Simulation summary

formula	case	method	remark	O 1s core-level binding energy (CLBE, from the surface's pre-adsorption vacuum level, aligned to one measured peak) [eV]	O 1s core-level shift with respect to the substrate line [eV]
(101) surface of α-cristobalite SiO2 with a single-silanol density of 4.9 nm⁻²	surface O atom (bonded to H and Si, and to Mg of the adsorbate; level with the adsorbate-free surface's top heavy atom) beside the adsorbed product of the step O-H* + MgCp2 → O-Mg(C5H5)* + CpH, 0.61 nm⁻² coverage	PBEsol ΔSCF on r2SCAN+rVV10 geometries	its lab check passed, but had no case like this; the product may have lower forms	539.59	1.65
hydroxyl-covered monoclinic HfO2(-111) with OH densities of 2.3 nm⁻² (terminal) and 2.3 nm⁻² (bridging)	surface O atom (bonded to 2 H and Hf; accepting an H bond from O, donating an H bond to Se; 0.2 Å above the adsorbate-free surface's top heavy atom) beside reacted H2Se (split into HSe (on Hf) and H (on O)), 0.76 nm⁻² coverage	HSE06 ΔSCF on r2SCAN+rVV10 geometries	its lab check passed, but had no case like this; other products may be lower	538.64	3.44
(0001)-oriented α-Al2O3 with its surface hydroxylated to 15.3 bridging OH per nm²	surface O atom (bonded to 2 Al, and to Hf of the adsorbate; accepting an H bond from O; 0.1 Å above the adsorbate-free surface's top heavy atom) beside the adsorbed product of the step O-H* + Hf(MeCp)2Me(OMe) → O-Hf(MeCp)2(OMe)* + CH4, 0.73 nm⁻² coverage	HSE06 ΔSCF on r2SCAN+rVV10 geometries	its lab check passed, but had no case like this; the product may have lower forms	533.43	-0.72